DFT results

cubic Laves phase Ni2Ca by r²SCAN => magnetisation 0.10 T, spin polarisation at Fermi level -16 %